Simulation summary

In₃Mg₂Ca₃ (space group Immm) by PBEsol → bulk modulus 36 GPa
In₃AuCa₃Ge₂ (space group P31m), neutral Au-on-In antisite, supercell size: 27 atoms, reference: pure elements by PBEsol → defect formation energy -0.2 eV
Cu₄PtLa (space group P6̄m2) by r2SCAN → density of states within about 0.4 eV of the Fermi level 0.449 states/eV per atom
Ga₃Al₅N₄P₄ (space group P1) by PBEsol (remark: doubtful: it relaxed to a cell whose proportions differ from the given one's by over 8%) → volume 15 Å³ per atom
Ga₃RhSc₂ (space group P6₃/mmc) by optB88-vdW (remark: doubtful: it includes the strain energy of another functional's geometry) → energy of formation -0.7 eV per atom
VTiNb₂S₈ (space group Cmmm) by PBEsol → calculated band gap 0.0 eV
Nb2CrMn3Ru6 (space group C2/m) by BEEF-vdW → net moment 1.1 μB per atom
AlGa₄AsSb₄ (space group R3m), substitutional Ge impurity at the Ga site (site 4 of 4), 8.33% Ge substitution by r2SCAN → lattice constant a 4.299 Å, lattice constant c 52.51 Å, mean distance from the doped site to its 4 nearest neighbours 2.694 Å, change in volume per atom 0.891 %
AlGa₄As₄Sb (112̄0) surface (space group R3m), thickness t = 6.1 Å by LDA → ionization potential 5.2 eV
GaRhLa, (101̄0)-oriented film, approximately 12 Å thick, indexed in the ordered unit cell, with Y on the outermost La sites by PBEsol → work function 3.2 eV
scheelite-type VGdO₄ by PBEsol → largest spin moment on one atom 6.886 μB
HfNi2As2 (space group P-3m1) by PBEsol → density of states within about 0.2 eV of the Fermi level 0.569 states/eV per atom, elastic constant C11 244.2 GPa, elastic constant C12 130.4 GPa, elastic constant C13 105.8 GPa, elastic constant C33 227.3 GPa, elastic constant C44 -11.33 GPa
VWS₄ (space group P3̄m1), substitutional As impurity at the S site (site 1 of 4), 1 out of 24 by rVV10 → density of states within about 0.4 eV of the Fermi level 0.320 states/eV per atom, spin polarisation near the Fermi level -7.87 %, net spin moment of the cell 4.854 μB, largest spin moment on one atom 0.785 μB
pyrite-type IrO₂, substitutional Se impurity at the O site, 1 out of 16 by HSE06 → substitution energy 2.7 eV
Bi₂AuY, (101)-oriented film, ~8 Å slab cut parallel to {112} of the tetragonal parent structure, with Sb occupying the outermost Bi sites by HSE06 → work function 4.2 eV
AgCa₂ (space group P6̄2m) by PBEsol → density of states within about 0.4 eV of the Fermi level 0.737 states/eV per atom
BaCa4Te2Se3 (space group Cm) by AK13 (remark: doubtful) → mean electron mass 0.53 electron masses
Li₄NaNBr₂ (112̄0) surface (space group R3̄m), thickness t = 9.5 Å by r2SCAN → surface energy 0.3 J/m²
Ga₄N₃As (0 1 0) surface (space group Cm), thickness t = 6.7 Å by LDA → electron affinity 4.5 eV
Sn₃MgO₄ (space group C2/m), ultrathin sheet, 1L by HSE06+D3 → cleavage energy 0.3 J/m²
Ni₄Co₂Fe₃Mn (space group Pmm2) by SevenNet-0 (machine-learned potential) → volume 11 Å³ per atom
In₈P₆AsSb (space group Pm), neutral Sb-on-In antisite (site 3 of 8), supercell size: 32 atoms, reference: pure elements by r2SCAN+D3(BJ) → defect formation energy 2.0 eV
BaSbAsO₆ (112̄0) surface (space group P312), thickness t = 10.3 Å by r2SCAN → surface energy 0.9 J/m²
Ni3AuSb8 (space group R-3), (0001) surface, 3.6 Å film by PBEsol → surface energy 0.6 J/m²